Crystal  Symmetry  Case  Theory  Theoretical band-gap energy [eV]
ZnTeO₄  No. 14  -  HSE06  2.5
Zn₂Sn₂SbP₃  No. 5  -  r2SCAN  0.7
Zr₁₅WO₃₂  No. 1  -  HSE06  2.3
InIr₂O₆  No. 11  -  HSE06  0.6
α-Ba₂ZrF₈  -  -  HSE06  8.5
pseudobrookite Ga₂TiO₅  -  -  HSE06  4.7
SnSbTe3  P21/m  -  HSE06  0.0
La₃In₅O₁₂  No. 230  ISPIN = 1  HSE06  3.7
Cu₂InGaS₄  No. 121  -  HSE06  1.4
Tl₂Se₂S  No. 14  -  HSE06  0.9
Zn₅SeS₄  No. 119  start: r²SCAN  GW (G₀W₀@r2SCAN)  3.4
Li3Ti2V3O10  P-1  -  HSE06  2.7
AgCuCdSiSe4  I-4  -  r2SCAN  0.7
Ba₃Fe₂WO₉  No. 186  -  HSE06  3.6
Sr16AlRh7Ta8O48  I4/m  -  r2SCANh  2.6
YDS (Y₂Si₂O₇)  No. 14  -  HSE06  7.0